First-principles data

Within HSE06, a defect pair of an Al-for-Ga substitution and a Be-for-Ga substitution in wurtzite GaN in P63mc, No. 186 (charge 0, spin 1/2, about Cs symmetry, nucleus: Ga with 4 N at 1.94 to 1.95 Å, 4.36 Å from the atom with the most spin, mean of 2 alike) is found to have a ⁶⁹Ga quadrupolar coupling constant CQ of 2.08 MHz, an asymmetry parameter η of 0.62, an integrated spin magnetization in the atom's Voronoi volume of 0.001 electrons and a d-projected spin magnetization within the atom's PAW sphere of 0.001 electrons.